First-principles data

Si3Sn (space group P-4m2), -1.6% biaxial strain in the (001) plane; PBE; energy relative to the unstrained cell 5.179 meV/atom; mean in-plane stress, positive in tension -2.155 GPa
ordered Ba₀.₅Ca₀.₅TiO₃ (space group Fm3̄m), (001) biaxial strain, ε∥ = +2.4%, ε⊥ = 0; rigid-ion Morse (force field); energy relative to the unstrained cell 15.20 meV/atom; mean in-plane stress, positive in tension 7.814 GPa
zinc sulfide (space group P6₃mc), ε_[0001] = -0.75%, uniaxial; Stillinger-Weber (force field); energy relative to the unstrained cell 0.232 meV/atom; uniaxial stress, positive in tension -0.429 GPa
PdHfO₃ (palladium hafnium oxide) (space group R3̄), uniaxial strain ∥ [0001]: +3%, transverse dimensions constant; PET-OMAD-S (machine-learned potential); energy relative to the unstrained cell 5.415 meV/atom; uniaxial stress, positive in tension 4.653 GPa
ordered Sb₂Se₁.₅Te₁.₅, freestanding sheet, +1.5% in-plane biaxial strain; PBE; energy relative to the unstrained cell 3.163 meV/atom; mean in-plane stress, positive in tension 1.124 N/m
Ti3VSi4 (space group Pmmm), +1.2% uniaxial strain along [100]; PET-OMat-S (machine-learned potential); energy relative to the unstrained cell 1.009 meV/atom; uniaxial stress, positive in tension 1.776 GPa
CuAu-ordered Ga₀.₅Al₀.₅As (space group P4̄m2), -2% isotropic strain within the (001) plane; GFN1-xTB (tight binding); energy relative to the unstrained cell 4.991 meV/atom; mean in-plane stress, positive in tension -1.804 GPa
HfNb2N3 (space group I4/mmm), +2% uniaxial strain along [001], other dimensions held; PET-MAD-S 1.6 (machine-learned potential); energy relative to the unstrained cell 5.168 meV/atom; uniaxial stress, positive in tension 7.368 GPa
Co₂Ni₃Si₁₀ (cobalt nickel silicide) (space group I4/mmm), (001) biaxial strain, ε∥ = -2.25%, ε⊥ = 0; GFN1-xTB (tight binding); energy relative to the unstrained cell 12.04 meV/atom; mean in-plane stress, positive in tension -6.515 GPa
tetragonal lead titanate, +2% isotropic strain within the (110) plane; PBE; energy relative to the unstrained cell 4.995 meV/atom; mean in-plane stress, positive in tension 2.929 GPa
perovskite cesium cadmium fluoride, ε_[110] = -1%, uniaxial; PET-MAD-S 1.6+D3(BJ) (machine-learned potential); energy relative to the unstrained cell 0.406 meV/atom; uniaxial stress, positive in tension -0.705 GPa
Co-Ni-Sn compound CoNiSn₂ (space group Pmm2), ε_[100] = +1.2%, uniaxial; MACE-MPA-0 (machine-learned potential) (remark: doubtful: it relaxed to a cell whose proportions differ from the given one's by over 8%); energy relative to the unstrained cell 0.162 meV/atom; uniaxial stress, positive in tension 0.263 GPa